First-principles data

With r²SCAN+rVV10, we obtain for potassium strontium vanadate (KSrVO₄) (Pnma, no. 62) a density of 3.79 g/cm³, an energy above competing phases of -41 meV/atom and a cohesive energy of 5.66 eV/atom.
Calculations on MgHf₁₅Si₁₆ (Cm, no. 8) with DFT-r2SCAN yield a density of 9.64 g/cm³, an energy above competing phases of 30 meV/atom, a cohesive energy of 6.15 eV/atom and a states at Fermi level of 0.28 per eV per atom.
With r²SCAN+rVV10, we obtain for AgIn₅Te₈ (P4̄2m, no. 111) a density of 5.78 g/cm³, an energy above competing phases of -4 meV/atom and a cohesive energy of 3.00 eV/atom.
Calculations on BaRh₃As₂ (C2/m, no. 12) with DFT-r2SCAN yield a density of 8.29 g/cm³, an energy above competing phases of 35 meV/atom, a cohesive energy of 4.75 eV/atom and a states at Fermi level of 0.57 per eV per atom.
Calculations on NiSi₃ (P2₁/m, no. 11) with DFT-r2SCAN yield a density of 4.24 g/cm³, an energy above competing phases of 127 meV/atom, a cohesive energy of 4.80 eV/atom and a states at Fermi level of 0.28 per eV per atom.
Calculations on Tb2FeRuSi2 (P-4m2) with r²SCAN+rVV10 yield a density of 8.02 g/cm³, an energy above competing phases of 70 meV/atom and a states at Fermi level of 0.46 per eV per atom.
Calculations on Li2AgSn (F-43m) with DFT-r2SCAN yield a density of 5.70 g/cm³, an energy above competing phases of -29 meV/atom, a cohesive energy of 2.68 eV/atom and a states at Fermi level of 0.26 per eV per atom.
With DFT-r2SCAN, we obtain for TiTa₂₄W₇ (Fmmm, no. 69) a density of 16.86 g/cm³, an energy above competing phases of 9 meV/atom, a cohesive energy of 7.90 eV/atom and a states at Fermi level of 0.90 per eV per atom.
With DFT-r2SCAN, we obtain for Sr2MgUO6 (P21/c) a density of 6.42 g/cm³ and a cohesive energy of 6.09 eV/atom.
Calculations on Ca5CdO6 (C2/m) with DFT-r2SCAN yield a density of 4.16 g/cm³, an energy above competing phases of 0 meV/atom and a cohesive energy of 5.27 eV/atom.
Calculations on Hg₃SeS₂ (Cc, no. 9) with r²SCAN+rVV10 yield a density of 7.73 g/cm³, an energy above competing phases of 38 meV/atom, a cohesive energy of 2.05 eV/atom and a states at Fermi level of 0.01 per eV per atom.
Calculations on Y₂FeC₄ (Ibam, no. 72) with DFT-r2SCAN yield a density of 5.19 g/cm³, an energy above competing phases of 6 meV/atom, a cohesive energy of 6.54 eV/atom and a states at Fermi level of 0.03 per eV per atom.
Calculations on Ag2TeBr6 (R-3) with r²SCAN+D4 yield a density of 5.12 g/cm³ and an energy above competing phases of 4 meV/atom.
With r²SCAN+rVV10, we obtain for CaPtCu (Imma, no. 74) a density of 9.60 g/cm³, an energy above competing phases of -18 meV/atom, a cohesive energy of 4.83 eV/atom and a states at Fermi level of 0.26 per eV per atom.
Calculations on Li₅Mn₆O₁₂ (P1, no. 1) with DFT-r2SCAN yield a density of 4.24 g/cm³, an energy above competing phases of 35 meV/atom and a cohesive energy of 4.83 eV/atom.
Calculations on Sc₈MgC₅ (C2/m, no. 12) with DFT-r2SCAN yield a density of 3.13 g/cm³, an energy above competing phases of 26 meV/atom, a cohesive energy of 5.69 eV/atom and a states at Fermi level of 0.39 per eV per atom.
With r²SCAN+rVV10, we obtain for ordered Cd₀.₂₅Zn₀.₇₅S (I4̄2m, no. 121) a density of 4.39 g/cm³, an energy above competing phases of 10 meV/atom and a cohesive energy of 3.25 eV/atom.
Calculations on NbNi₄Rh (F4̄3m, no. 216) with DFT-r2SCAN yield a density of 9.91 g/cm³, an energy above competing phases of -9 meV/atom, a cohesive energy of 5.34 eV/atom and a states at Fermi level of 0.61 per eV per atom.
With r²SCAN+U, we obtain for Mg₄Mn₅Te₃O₁₈ (P1̄, no. 2) a density of 4.94 g/cm³ and an energy above competing phases of 14 meV/atom.
With r²SCAN+rVV10, we obtain for Na₂Sr₆Ni (Fm3̄m, no. 225) a density of 2.52 g/cm³, an energy above competing phases of 37 meV/atom, a cohesive energy of 2.06 eV/atom and a states at Fermi level of 0.67 per eV per atom.
With r²SCAN+U, we obtain for CaNi₇Ge₁₂O₃₂ (Cm, no. 8) a density of 5.63 g/cm³ and an energy above competing phases of 87 meV/atom.
Calculations on LiAgGa (P6₃/mmc, no. 194) with DFT-r2SCAN yield a density of 6.25 g/cm³, an energy above competing phases of 53 meV/atom, a cohesive energy of 2.63 eV/atom and a states at Fermi level of 0.27 per eV per atom.
Calculations on II-Ni₄Nb₂O₉ with r²SCAN+U+rVV10 yield a density of 5.95 g/cm³ and an energy above competing phases of 16 meV/atom.
With DFT-r2SCAN, we obtain for ScMgCo4B4 (Pmmn) (no spin) a density of 5.87 g/cm³, a cohesive energy of 5.30 eV/atom and a states at Fermi level of 0.416 per eV per atom.
With DFT-r2SCAN, we obtain for Cu (Pm-3m) (no spin) a density of 9.04 g/cm³, a cohesive energy of 3.86 eV/atom and a states at Fermi level of 0.291 per eV per atom. In experiments on Cu (Fm-3m), the density is 8960 kg/m³ (at STP) and the cohesive energy is 3.5 eV per atom (0 K).
Calculations on ordered CuIn₀.₇₅Al₀.₂₅Se₂ (P1, no. 1) with r²SCAN+rVV10 yield a density of 5.56 g/cm³, an energy above competing phases of 3 meV/atom and a cohesive energy of 3.70 eV/atom.
Calculations on Zr₁₀In₃Sb₃ (P6̄2m, no. 189) with r²SCAN+rVV10 yield a density of 7.50 g/cm³, an energy above competing phases of 6 meV/atom, a cohesive energy of 5.39 eV/atom and a states at Fermi level of 0.47 per eV per atom.
With DFT-r2SCAN, we obtain for Cr₁₁Ru₄ (P4₂/mnm, no. 136) a density of 8.53 g/cm³, an energy above competing phases of 263 meV/atom, a cohesive energy of 3.97 eV/atom and a states at Fermi level of 0.89 per eV per atom.
With DFT-r2SCAN, we obtain for NbPt2Cu (Pmmn) a density of 15.27 g/cm³, an energy above competing phases of -27 meV/atom, a cohesive energy of 6.03 eV/atom and a states at Fermi level of 0.42 per eV per atom.
With DFT-r2SCAN, we obtain for Li₂Cd₃O₄ (R3̄m, no. 166) a density of 6.71 g/cm³, an energy above competing phases of 0 meV/atom and a cohesive energy of 3.47 eV/atom.
With r²SCAN+rVV10, we obtain for (H₃O)₄HfNbF₁₂ (P1̄, no. 2) a density of 3.19 g/cm³, an energy above competing phases of 48 meV/atom and a cohesive energy of 4.24 eV/atom.
With PBE0, we obtain for SrAg₇Au₈F₃₂ (I422, no. 97) a density of 6.63 g/cm³ and an energy above competing phases of 38 meV/atom.